Calculated properties

At the PBEsol level, the (100) face of ordered In0.75Al0.25Sb (space group C2/m, monoclinic) (slab thickness = 7.0 Å) (remark: doubtful) shows a DOS near E_F (about ±0.2 eV) of 0.306 states/eV per atom. According to r²SCAN, the (100) face of CuNiY (space group Pmma, orthorhombic) (slab thickness = 10.0 Å) (remark: doubtful) has a DOS near E_F (about ±0.2 eV) of 0.672 states/eV per atom. According to LDA, an atomically thin sheet of Mn2NbS6 (space group C2/m, monoclinic) (1 layer thick) has a DOS near E_F (about ±0.2 eV) of 0.464 states/eV per atom, a spin polarisation of the electronic states near the Fermi level of -65.93 % and a maximum spin magnetic moment on a single atom of 2.455 Bohr magnetons. According to r2SCAN+SOC, InTiHfN (space group P-3m1, trigonal) has a DOS near E_F (about ±0.2 eV) of 0.407 states/eV per atom.